Computed values

alpha-Al2O3 in R-3c, Ru on Al's site, charge 0, spin 1/2, about C3 symmetry, nucleus: Ru with 6 O at 2.00 to 2.03 Å, part of the defect and with the most spin; HSE06 (remark: transition-metal guests' couplings missed their lab check; the orbital term is left out, and may be large); principal value of A(¹⁰¹Ru) closest to zero 6.48 MHz; principal ¹⁰¹Ru hyperfine coupling constant (intermediate in magnitude) 110 MHz; ¹⁰¹Ru A-tensor eigenvalue with the largest absolute value 110 MHz; core-polarization part of the isotropic ¹⁰¹Ru hyperfine coupling 21.4 MHz